PET-OMat-S (machine-learned potential) gives Au5Pd (space group P4/mmm) a formation energy of -0.05 eV per atom.
HSE06 predicts that orthorhombic Hf<sub>2</sub>Ti<sub>2</sub>N (space group #65) has a formation energy of -0.79 eV per atom.
rVV10 gives Mg2SbP3 (space group Cmc21) (remark: doubtful: it includes the strain energy of another functional's geometry) a formation energy of -0.27 eV per atom.
HSE06 predicts that L12 Cu3Ag (space group Pm-3m) has a formation energy of 0.06 eV per atom.